With LDA, we obtain for RhCaAs in P-6m2 a N(E) within ~0.2 eV of E_F of 0.769 states/eV per atom and a Fermi velocity averaged over the Fermi surface of 4.470 10⁵ m/s. Calculations on Cu2Si in Cmcm with PET-MAD-S 1.6 (machine-learned potential) yield a formation energy per atom of 0.0 eV atom⁻¹. Calculations on CuCo2Hf in P4/mmm with optPBE-vdW yield an elastic stiffness constant C12 of 122.2 GPa, an elastic stiffness constant C13 of 140.0 GPa, an elastic stiffness constant C33 of 240.9 GPa, an elastic stiffness constant C44 of 107.3 GPa, a highest spin magnetic moment among all atomic sites of 0.421 μ_B and a polycrystalline Poisson's ratio ν (Hill average) of 0.295. With PET-MAD-S 1.6+D3(BJ) (machine-learned potential), we obtain for NaAgS in Cmme (remark: doubtful: it relaxed to a cell whose proportions differ from the given one's by over 8%) a bulk modulus B of 32 GPa. With WC, we obtain for ordered Mg0.25Cd0.75S0.75Se0.25 in P3m1 (-1.2% (0001) biaxial strain) a calculated bandgap of 1.1 eV. Calculations on Fe3Co2 in C2/m (-2.4% (001) biaxial strain) with PET-OMat-S (machine-learned potential) yield a strain-induced change in total energy of 15.62 meV per atom and a mean in-plane stress (negative in compression) of -9.448 GPa. With QSGW, we obtain for hexagonal diamond Si a calculated smallest direct gap of 1.833 eV. Measurements on Si (Fd-3m) find a smallest direct gap of 3.48 eV. With r2SCAN+SOC, we obtain for AlZnAu2Mg in P3m1 a calculated bandgap of 0.0 eV. Calculations on TlAsF6 in R-3 (+3% biaxial strain parallel to (11-20), zero out-of-plane strain) with r2SCANh yield a calculated smallest direct gap of 6.517 eV. With PBEsol, we obtain for InPdLi2 in F-43m an elastic stiffness constant C44 of 43.68 GPa and a polycrystalline Poisson's ratio ν (Hill average) of 0.352. With PBEsol, we obtain for AgCuGe2N2O2 in Pm a formation energy per atom of -0.5 eV atom⁻¹. Calculations on SrCa3Te2S2 in Cmmm with r2SCAN yield a formation energy per atom of -2.1 eV atom⁻¹. With HSE06, we obtain for CuAuMg4 in I422 (remark: without LO-TO splitting) a highest Γ-point phonon frequency of 254 cm^-1. Calculations on AuMgCsSe2 in Cmme with r2SCAN yield a calculated bandgap of 2.6 eV. With HSE06, we obtain for Cd5MgTe6 in Pm an average volume per atom of 35 Å3/atom. Calculations on ordered KZnP0.5As0.5 in P-6m2 with MS2 yield an average volume per atom of 25 Å3/atom.